DFT results

r2SCAN+rVV10 run on CaF₂ surface with (111) orientation, ligand transfer F* + Hhfac → hfac* + HF, which hands hfac to a top Ca atom (originally bonded to 7 F), 1.52 nm² surface cell finished: r(O-Ca) in the product, atoms meant to bond = 3.48 Å